First-principles data

With r2SCAN+rVV10, we obtain for the (110) Pd4NiAl5 surface in P4/mmm (d_slab = 4.2 Å) a N(E) within ~0.2 eV of EF of 0.517 states/eV per atom.
Calculations on the (11-20) SrCoGe2 surface in R-3m (d_slab = 8.0 Å) with vdW-DF-cx yield a N(E) within ~0.2 eV of EF of 0.877 states/eV per atom and a spin polarization near EF of -1.37 %.